When a neutral Te-site vacancy (V(Te)) (next to 3 Mg and 1 Zn) in MgZnTe2 (P3m1) (36-atom cell, from the pure elements) is calculated with PBEsol, the formation enthalpy is 2.88 eV.

When a neutral Te-site vacancy (V(Te)) in SnMgSTe (R3m) (28-atom cell, from the pure elements) is calculated with LDA (remark: doubtful: the cell isn't fully relaxed), the formation enthalpy is 1.69 eV.

We ran MACE-MPA-0 (machine-learned potential) on a neutral Ti-site vacancy (V(Ti)) in TiB (Pnma) (32-atom cell, Ti-rich) and found that its formation enthalpy is 4.21 eV.

When a neutral O-site vacancy (v(O)) (2-fold site) in MgV2O6 (Amm2) (36-atom cell, from the pure elements) is calculated with r²SCAN (remark: doubtful: it includes the strain energy of another functional's geometry), the formation enthalpy is 4.82 eV.

When a neutral N vacancy in TiN (P63/mmc) (48-atom cell, N-rich) is calculated with PBEsol, the formation enthalpy is 2.69 eV.

When a neutral Ag-site vacancy (V(Ag)) (4-fold site) in LiAg3O2 (Ibam) (24-atom cell, from the pure elements) is calculated with PET-MAD-S 1.6 (machine-learned potential), the formation enthalpy is 1.03 eV.

When neutral Li in an interstitial position (Li(i)) in ScInSiGeO7 (P1) (33-atom cell, from the pure elements) is calculated with PBE, the formation enthalpy is -0.26 eV.

When a neutral Al-site vacancy (V(Al)) (site 1 of 4) in Al4Se3S (P3m1) (32-atom cell, from the pure elements) is calculated with MACE-MPA-0+D3(BJ) (machine-learned potential), the formation enthalpy is 2.39 eV.

We ran PBEsol on a neutral Mn-site vacancy (V(Mn)) in MnFeP2 (Pmn2_1) (32-atom cell, from the pure elements) and found that its formation enthalpy is 1.88 eV.

When a neutral Mo-on-W antisite defect (Mo(W)) (site 3 of 3) in W3MoO12 (P4) (32-atom cell, from the pure elements) is calculated with WC (remark: doubtful: it includes the strain energy of another functional's geometry), the formation enthalpy is 0.97 eV.

When a neutral Pt-site vacancy (V(Pt)) in pyrite-type PtP2 (Pa-3) (24-atom cell, Pt-rich) is calculated with revTPSS (remark: doubtful: it includes the strain energy of another functional's geometry), the formation enthalpy is 5.79 eV.

We ran RPBE on a neutral Hf-on-Ta antisite defect (Hf(Ta)) in HfTa3C4 (Pm-3m) (32-atom cell, from the pure elements) (remark: doubtful: it includes the strain energy of another functional's geometry) and found that its formation enthalpy is -0.79 eV.